compound & symmetry & system & functional & remark & result \\
\hline
monoclinic hafnium dioxide & - & substitutional sulfur on the oxygen site adjacent to substitutional tantalum on the hafnium site, charge 0, spin 1/2, on the O site with 3 Hf at a mean 2.08 Å, about C1 symmetry, nucleus: Hf with 7 O at 2.04 to 2.23 Å, 3.49 Å from the atom with the most spin & r2SCAN on HSE06 geometries & hardly checked against measurements for such a metal; the isotropic part lacks core polarization & isotropic hyperfine coupling constant of ¹⁷⁷Hf 12.0 MHz; ¹⁷⁷Hf anisotropic hyperfine parameter b (A∥ = a + 2b) -0.42 MHz \\
NbSi2 & P6222 & dissolved Mg, rich limits set by the pure elements or spontaneous vacancies, ignoring other compounds & RPBE on r2SCAN geometries & not checked against measurements & Q$_{int}$ (equilibrium, Nb-rich, from the most stable site) 4.75 eV; Q$_{int}$ (equilibrium, Si-rich, from the most stable site) 4.14 eV \\
RhO(ads) on Rh(100) & - & - & rev-vdW-DF2 & - & shortest Rh(adsorbate)–Rh(surface) bond length 2.52 Å; shortest O–Rh bond length between adsorbate and surface 2.00 Å; Rh–O bond distance in the adsorbate 1.95 Å \\
Ge (germanium) & - & substitutional carbon adjacent to the oxygen interstitial, at the measured lattice, charge 0, Cs symmetry, local vibrational mode: the 2nd highest of 5 & PBEsol & - & harmonic mode frequency ω (64-site supercell, Brillouin zone sampled at one point) 602 cm^-1 \\
Ag substituting for Al at the Σ5 (310)[001] symmetric tilt grain boundary in RhAl with the CsCl structure & - & one solute atom per 0.84 nm² & PBEsol & not checked against measurements & solute-induced change in the work of separation per solute atom in the Rice-Wang model, lowest-energy site on either fracture surface (negative = embrittling) -0.21 eV \\
monoclinic (P21/c) Hf0.5Zr0.5O2 with Y on 6.25% of the cation sites and H on 3.12% of the anion sites & - & stress-free, one quasi-random Hf15Zr15Y2O62H2 cell & r2SCAN & not checked against measurements & ⟨ε$_∞$⟩ 4.65 \\
the reaction Ir(hfac)(CO)2(g) + NH3(g) → Ir(s) + 2 CF3CHO(g) + HCN(g) + 2 CO(g) + 1/2 H2(g) & - & hfac: hexafluoroacetylacetonate & RPBE//rev-vdW-DF2 & this method missed its lab check, putting depositions too far uphill & electronic energy of reaction 3.69 eV; Gibbs reaction energy at 200 °C, all gases at 1 bar each 0.49 eV; Gibbs reaction energy at 300 °C, all gases at 1 bar each -0.09 eV; Gibbs reaction energy at 400 °C, all gases at 1 bar each -0.67 eV \\
cubic boron nitride & - & boron-on-nitrogen antisite defect, charge -1, spin 1/2, about C3v symmetry, nucleus: N with 4 B at 1.55 to 1.57 Å, 2.64 Å from the atom with the most spin, mean of 3 alike & PBEsol on HSE06 geometries & - & isotropic part of the nitrogen-14 hyperfine tensor 3.93 MHz; ¹⁴N anisotropic hyperfine constant b (A∥ = a + 2b) 1.83 MHz; ¹⁴N nuclear quadrupole coupling constant 0.30 MHz; local spin population from Voronoi analysis 0.027 electrons \\
reaction MoH(Cp)* → MoH* + (Cp)* on Mo(110) & - & - & harmonic transition-state theory on RPBE//rev-vdW-DF2 & an adsorbate's ring lies on the surface, and has nearly left its metal & log10 of the forward rate coefficient in s⁻¹ at 200 °C 9.1; log10 of the forward rate coefficient in s⁻¹ at 300 °C 9.8; log10 of the forward rate coefficient in s⁻¹ at 400 °C 10.3 \\
single interstitial V atom in a-Ru$_{50}$Ti$_{50}$ & - & relaxed from the largest voids, mean over sites & r2SCAN & a learned potential made the glass & net atomic charge of V from Bader analysis, saddle point of the easiest hop 0.61 e; V$_B$(V) at the TS of the lowest-E$_a$ hop 12.0 Å3; local magnetic moment of V at the transition state of the lowest-barrier jump 0.7 Bohr magnetons; d$_{NN}$(V) at the saddle point of the lowest-barrier hop 2.30 Å \\
Zn$_2$SiO$_4$ glass & - & reaction Si-O + CH3OH → Si-OCH3 + H-O of one molecule with one Si-O bond, at one 1.65 Å bond picked as typical, with the attacked Si bonded to 4 O, and the leaving O to 1 Si and 2 Zn at angles of 90° and 161° to the bond & transition-state theory on r2SCAN+rVV10 & not checked against measurements; a learned potential made the glass; other bonds change too; includes the molecule's move from another atom, where it may react more easily; the attacked bond doesn't fully break; no tunnelling or back reaction & log₁₀ A (pre-exponential factor A in s⁻¹, with zero-point correction, 25 °C) 15.0; log₁₀ A (pre-exponential factor A in s⁻¹, with zero-point correction, 400 °C) 14.0; log₁₀ A (pre-exponential factor A in s⁻¹, with zero-point correction, 900 °C) 13.7 \\
an O vacancy holding one H in amorphous In-Ga-Sn-Zn oxide (In:Ga:Sn:Zn = 2:1:1:2) & - & - & HSE06 (relaxed in HSE06) & a learned potential made the glass; not checked against measurements; the RPA puts such levels lower in energy; some of its traps are shallow in r2SCAN, and may ionise in a larger cell; at some sites another trap is over 1 eV lower & σ of ε(+1/-1) over sites 0.29 eV; σ[ε(+1/-1)] over sites, any downhill hops included for each charge state 0.31 eV \\
amorphous gallium-zinc oxide (1:5 Ga:Zn) & - & O atom (bonded to 1 Ga and 3 Zn; 2.73 Å from the defect) at an O vacancy (charge +2; the missing O was bonded to 1 Ga and 2 Zn; nearest metals Ga at 2.4 Å, Zn at 2.7 Å, Zn at 2.7 Å, Zn at 2.7 Å and Zn at 2.8 Å) & LAK on r2SCAN geometries & such values missed their lab check; a learned potential made the glass & electric quadrupole coupling constant C_Q of the O-17 nucleus -2.86 MHz \\
an adatom of Pt on free-standing monolayer 1T-ZrS2 & - & - & dielectric-dependent range-separated hybrid r2SCAN & at one charge the adatom has sunk in, nearly as a split interstitial; one charge is never the lowest in HSE06 (negative U); such values missed their lab check & charge-state transition level (1+/2+) referenced to the VBM 0.76 eV; charge-state transition level (1+/2+) under the CBM 2.10 eV; ε(+2/+1) − E$_{vac}$ -6.75 eV \\
transition state of the gas-phase protolysis Ni(CH2CHCH2)Cp + PH3 → Ni(PH2)Cp + CH3CHCH2 & - & singlet path & ωB97X-D3(BJ) & - & length of the forming H–C bond 1.42 Å; Mayer's bond order for the nascent hydrogen-carbon bond 0.46 \\
decomposition of adsorbed Hf(CH$_3$)$_2$ to adsorbed Hf(CH$_3$) and adsorbed CH$_3$ on Hf/N-terminated HfN(100) & - & - & r2SCAN+rVV10//rev-vdW-DF2 & the same calculation in rev-vdW-DF2 missed its lab check & transition-state energy relative to the adsorbed reactant 1.37 eV \\